Simulation summary

formula  case  method  remark  nuclear quadrupole coupling constant C_Q of ¹⁷O [MHz]
amorphous InGaZnO4 of low density (4.75 g/cm³)  O atom (bonded to 1 In and 2 Zn; 3.21 Å from the defect) at an O vacancy (charge 0; the missing O was bonded to 3 In; nearest metals In at 1.9 Å, In at 2.0 Å, In at 3.0 Å, Zn at 3.3 Å and In at 3.6 Å)  HSE06 on r²SCAN geometries  such values missed their lab check; a learned potential made the glass  6.17